At the PBEsol level, the (010) surface of Si2CGe [C2/m] (7.0-Å-thick slab) shows an average nearest-neighbour interatomic distance of 1.928 Å, a geometric slab thickness excluding atomic radii of 6.279 Å and a minimum atomic pair distance r_min of 1.249 Å. At the r2SCAN level, the (10-10) surface of Mg3Y3Cu2Ga [P-62m] (19.3 Å film) shows an average nearest-neighbour interatomic distance of 2.823 Å, a geometric slab thickness excluding atomic radii of 17.98 Å and a minimum atomic pair distance r_min of 2.703 Å. According to r2SCAN, the (001) surface of AuSn2 [C2/c] (8.6-Å-thick slab) has an average nearest-neighbour interatomic distance of 2.804 Å, a geometric slab thickness excluding atomic radii of 6.978 Å and a minimum atomic pair distance r_min of 2.727 Å. According to r2SCAN, the (010) surface of KZrSe2F [P21/m] (7.7 Å film) has an average nearest-neighbour interatomic distance of 2.304 Å, a geometric slab thickness excluding atomic radii of 8.158 Å and a minimum atomic pair distance r_min of 1.918 Å. According to PBEsol, the (110) surface of FeCoPdNi [P4mm] (3.6-Å-thick slab) has an average nearest-neighbour interatomic distance of 2.369 Å, a geometric slab thickness excluding atomic radii of 1.953 Å and a minimum atomic pair distance r_min of 2.289 Å. At the HSE06 level, the (110) surface of BaMnAs2O8 [C2/m] (8.9-Å-thick slab) (remark: not the ground state) shows an average nearest-neighbour interatomic distance of 1.738 Å, a geometric slab thickness excluding atomic radii of 6.886 Å and a minimum atomic pair distance r_min of 1.638 Å. According to r2SCAN, the (001) surface of Ca2RhN2 [I4/mmm] (18.4 Å film) has an average nearest-neighbour interatomic distance of 2.102 Å, a geometric slab thickness excluding atomic radii of 16.02 Å and a minimum atomic pair distance r_min of 1.851 Å. At the PBEsol level, a slab cut parallel to the (10-10) plane of HfAgZn (~13 Å thick, indexed on the ordered crystal's axes, outermost Ag replaced by Au) shows an average nearest-neighbour interatomic distance of 2.758 Å, a thickness t measured between outermost atomic centres of 11.55 Å and a nearest-neighbor distance between a substituted site and the rest of the film of 2.714 Å. At the r2SCAN level, the (110) surface of Ti4VPd3 [P4/mmm] (4.1 Å film) shows an average nearest-neighbour interatomic distance of 2.577 Å, a geometric slab thickness excluding atomic radii of 2.237 Å and a minimum atomic pair distance r_min of 2.462 Å. According to PBEsol, the (101) surface of EuOBr [P4/nmm] (10.6-Å-thick slab) has an average nearest-neighbour interatomic distance of 2.469 Å, a geometric slab thickness excluding atomic radii of 9.392 Å and a minimum atomic pair distance r_min of 2.109 Å. At the r2SCAN level, the (110) surface of VNiGe [Pnma] (9.3-Å-thick slab) shows an average nearest-neighbour interatomic distance of 2.347 Å, a geometric slab thickness excluding atomic radii of 8.454 Å and a minimum atomic pair distance r_min of 2.255 Å. At the HSE06 level, the (110) surface of NaCl-type RaO (16.0-Å-thick slab) shows an average nearest-neighbour interatomic distance of 2.628 Å, a geometric slab thickness excluding atomic radii of 14.20 Å and a minimum atomic pair distance r_min of 2.567 Å. At the PBEsol level, a slab cut parallel to the (10-10) plane of NaSrBi (~7 Å thick, indexed on the ordered crystal's axes, outermost Sr replaced by Ba) shows an average nearest-neighbour interatomic distance of 3.194 Å, a thickness t measured between outermost atomic centres of 6.074 Å and a nearest-neighbor distance between a substituted site and the rest of the film of 3.294 Å. According to r2SCAN, the (11-20) surface of SrRh2O6 [P-31m] (7.8-Å-thick slab) has an average nearest-neighbour interatomic distance of 1.928 Å, a geometric slab thickness excluding atomic radii of 6.993 Å and a minimum atomic pair distance r_min of 1.752 Å. At the PBEsol level, the (100) surface of CeNiSb2 [P4/nmm] (13.0 Å film) shows an average nearest-neighbour interatomic distance of 2.705 Å, a geometric slab thickness excluding atomic radii of 11.45 Å and a minimum atomic pair distance r_min of 2.478 Å. At the r2SCAN level, the (100) surface of Pt8Ag [I4/mmm] (10.1-Å-thick slab) shows an average nearest-neighbour interatomic distance of 2.675 Å, a geometric slab thickness excluding atomic radii of 8.487 Å and a minimum atomic pair distance r_min of 2.660 Å. According to r2SCAN, the (110) surface of ScAg2Zn [P4mm] (9.4 Å film) has an average nearest-neighbour interatomic distance of 2.755 Å, a geometric slab thickness excluding atomic radii of 7.327 Å and a minimum atomic pair distance r_min of 2.679 Å. At the r2SCAN level, the (10-10) surface of TaWN [P31m] (9.0 Å film) shows an average nearest-neighbour interatomic distance of 2.062 Å, a geometric slab thickness excluding atomic radii of 7.522 Å and a minimum atomic pair distance r_min of 1.978 Å. According to r2SCAN, the (110) surface of Ti4RuFe3 [P4/mmm] (10.4-Å-thick slab) has an average nearest-neighbour interatomic distance of 2.490 Å, a geometric slab thickness excluding atomic radii of 8.530 Å and a minimum atomic pair distance r_min of 2.352 Å. According to r2SCAN, the (10-10) surface of Ta2PdAl3 [P63/mmc] (4.5-Å-thick slab) has an average nearest-neighbour interatomic distance of 2.566 Å, a geometric slab thickness excluding atomic radii of 3.232 Å and a minimum atomic pair distance r_min of 2.478 Å. According to r²SCAN+D3(BJ), a sheet of OsO2Cl2 [I4/mmm] (1 layer) has an average nearest-neighbour interatomic distance of 2.035 Å, a thickness t measured between outermost atomic centres of 4.626 Å and a cell length a of 3.698 Å. At the PBEsol level, the (100) surface of Pt6Ni5Al [C2/m] (12.9-Å-thick slab) shows an average nearest-neighbour interatomic distance of 2.576 Å, a geometric slab thickness excluding atomic radii of 10.71 Å and a minimum atomic pair distance r_min of 2.552 Å. According to r2SCAN, the (0001) surface of VPt3 [P63/mmc] (6.7-Å-thick slab) has an average nearest-neighbour interatomic distance of 2.649 Å, a geometric slab thickness excluding atomic radii of 4.491 Å and a minimum atomic pair distance r_min of 2.601 Å. At the r2SCAN level, the (110) surface of Hf5TaFe4 [P4/mmm] (8.8-Å-thick slab) shows an average nearest-neighbour interatomic distance of 2.624 Å, a geometric slab thickness excluding atomic radii of 6.832 Å and a minimum atomic pair distance r_min of 2.515 Å.